formula & symmetry & theory & result & observed \\
\hline
BaCoGeO4 & Cc, monoclinic & r²SCAN+U & volumetric mass density 4.97 g cm⁻³; energy relative to competing phases 25 meV/atom & - \\
MoS2 & Cm & DFT-PBE & volumetric mass density 4.12 g cm⁻³; energy relative to competing phases 109 meV/atom; E_coh per atom 4.93 eV/atom & MoS2 (P63/mmc): cohesive energy 5.13 eV per atom (heats of formation); MoS2 (molybdenite, P63/mmc): density 4.9982 g/cm³ (299 K, X-ray diffraction) \\